First-principles data

We ran HISS on V_O defect in amorphous In-Ga oxide, In/Ga = 2/1 (180-atom sample no. 4) (remark: a learned potential made the glass; not checked against measurements; the highest saddle's energy is only estimated) and found that its migration energy for long-range transport measured from the global-minimum site, charge state +2 is 1.77 eV.
We ran HISS on H at an interstitial site in amorphous Ga-Zn oxide (Ga:Zn = 5:1 at. ratio) (174-atom sample no. 1) (remark: a learned potential made the glass; the activation energy is too high, to judge by measurements) and found that its migration energy for long-range transport measured from the global-minimum site, charge state +1 is 1.58 eV.
We ran r2SCAN on O vacancy in low-density a-InGaZnO₄ (density 4.75 g/cm³) (168-atom sample no. 8) (remark: a learned potential made the glass; not checked against measurements; corrected for the glass's own relaxation; a lower path may be missing) and found that its migration energy for long-range transport measured from the global-minimum site, charge state +2 is 1.61 eV.
When hydrogen interstitial defect in amorphous In-Ga-Zn oxide of metal composition In:Ga:Zn = 4:1:1 (mean over samples) is calculated with HSE06 (remark: a learned potential made the glass; the activation energy is too high, to judge by measurements), the migration energy for long-range transport measured from the global-minimum site, charge state +1 is 1.41 eV.